r2SCAN+U+rVV10 gives CsTiSnBr6 (C2) a nearest neighbours (Ti–Br) of 2.55 Å, a nearest neighbours (Sn–Br) of 2.82 Å and a nearest neighbours (Cs–Br) of 3.51 Å.